We ran r²SCAN on an O atom (bonded to 2 In and 1 Ga; 3.62 Å from the defect) at interstitial H (charge +1; as a hydroxyl; nearest metals Ga at 2.6 Å, Zn at 2.7 Å, In at 2.7 Å, In at 3.0 Å and In at 3.0 Å) in a-InGaZnO₄ (cooling rate 270 K/ps) (remark: such values missed their lab check; a learned potential made the glass; includes a lasting rearrangement of the glass) and found that its ¹⁷O C_Q is 5.68 MHz and its asymmetry ηQ of the quadrupole coupling tensor is 0.23.
When an O atom (bonded to 2 In and 2 Zn; 3.63 Å from the defect) at interstitial H (charge -1; as a hydroxyl; nearest metals In at 2.6 Å, In at 2.8 Å, Zn at 2.8 Å, In at 2.9 Å and Zn at 3.0 Å) in amorphous 4:2:3 indium-gallium-zinc oxide is calculated with r²SCAN (remark: such values missed their lab check; a learned potential made the glass; it may ionize in a larger cell; metals trap two of the electrons, and in HSE06 such forms are almost never as stable as charge +1; the sign means little, as η is near 1), the ¹⁷O C_Q is 2.64 MHz and the asymmetry ηQ of the quadrupole coupling tensor is 0.94.